| compound | symmetry | system | theory | remark | isotropic ¹³⁷Ba hyperfine coupling a [MHz] | anisotropic ¹³⁷Ba hyperfine parameter b (A∥ = a + 2b) [MHz] |
|---|---|---|---|---|---|---|
| monoclinic HfO2 | P2_1/c, monoclinic | Ti-Ba pair (TiHf–BaHf), charge -1, spin 1/2, about C1 symmetry, nucleus: Ba with 8 O at 2.37 to 3.14 Å, part of the defect, 4.39 Å from the atom with the most spin | PBEsol on HSE06 geometries | this charge is never the stable one; the isotropic part lacks core polarization | 48.9 | 18.0 |